{"formula": "YBC", "sg": "#63", "xc": "PBEsol", "weighted surface energy γ̄ (Wulff shape) [J/m²]": 1.25, "Wulff area ratio A_{hkl}/A_total for the dominant form [%]": 77, "Wulff shape flatness": 1.08, "degree of elongation of the equilibrium particle shape": 1.43, "Wulff shape sphericity Ψ": 0.87, "formation energy at a particle size of 5 nm [eV per atom]": -0.340}